{"formula": "TaMoN2", "sg": "Pmma", "xc": "DFT-PBEsol", "lowest ω_opt(Γ) (< 0 if imaginary) [1/cm]": 138.2}
{"formula": "As2 Cd2 Sr1", "sg": "P-3m1", "xc": "DFT (r2SCAN)", "lowest ω_opt(Γ) (< 0 if imaginary) [1/cm]": 61.54}
{"formula": "Cu2Cd3Sn", "sg": "Cmmm", "xc": "DFT-PBEsol", "lowest ω_opt(Γ) (< 0 if imaginary) [1/cm]": 32.45}
{"formula": "β-Mn2V2O7", "sg": "C2/m", "case": "-2.4% biaxial strain in the (001) plane", "xc": "PBEsol+U", "lowest ω_opt(Γ) (< 0 if imaginary) [1/cm]": 100.3}
{"formula": "Ca2 Pt1 Rh3", "sg": "R-3m", "xc": "PET-OMat-S (machine-learned potential)", "lowest ω_opt(Γ) (< 0 if imaginary) [1/cm]": 86.34}
{"formula": "Hg2 S2 Te3 Zn3", "sg": "R3m", "xc": "DFT-PBEsol", "lowest ω_opt(Γ) (< 0 if imaginary) [1/cm]": 17.20}
{"formula": "Cr1 Hf2 Mn1", "sg": "Fm-3m", "xc": "SevenNet-l3i5 (machine-learned potential)", "lowest ω_opt(Γ) (< 0 if imaginary) [1/cm]": 97.41}
{"formula": "LiSb3O4Br2", "sg": "Amm2", "xc": "SevenNet-l3i5+D3(BJ) (machine-learned potential)", "lowest ω_opt(Γ) (< 0 if imaginary) [1/cm]": 59.88}
{"formula": "C8H10ClN3O", "sg": "P-1", "case": "external pressure of 1.5 GPa", "xc": "r2SCAN+D3(BJ)", "lowest ω_opt(Γ) (< 0 if imaginary) [1/cm]": 55.01}
{"formula": "Bi4 P1 Sc5", "sg": "Immm", "xc": "PET-OMat-S (machine-learned potential)", "lowest ω_opt(Γ) (< 0 if imaginary) [1/cm]": 35.33}
{"formula": "Cd3 Te5 Zn2", "sg": "Cm", "xc": "bond-order (force field)", "lowest ω_opt(Γ) (< 0 if imaginary) [1/cm]": 54.21}
{"formula": "Zr6CSb", "sg": "R-3", "xc": "MACE-MPA-0 (machine-learned potential)", "lowest ω_opt(Γ) (< 0 if imaginary) [1/cm]": 56.66}
{"formula": "Cu2 Ge3", "sg": "P6_3/mmc", "xc": "hybrid DFT (HSE06)", "lowest ω_opt(Γ) (< 0 if imaginary) [1/cm]": 47.19}
{"formula": "Au1 I1 O2 Sr2", "sg": "R-3m", "xc": "DFT (r2SCAN)", "lowest ω_opt(Γ) (< 0 if imaginary) [1/cm]": 51.53}
{"formula": "Ca1 Ga1 Ni2", "sg": "P6_3/mmc", "xc": "DFT-PBEsol", "lowest ω_opt(Γ) (< 0 if imaginary) [1/cm]": 45.97}
{"formula": "Ga3 N2 P2 Sb1", "sg": "P3m1", "xc": "MACE-MPA-0 (machine-learned potential)", "lowest ω_opt(Γ) (< 0 if imaginary) [1/cm]": 34.58}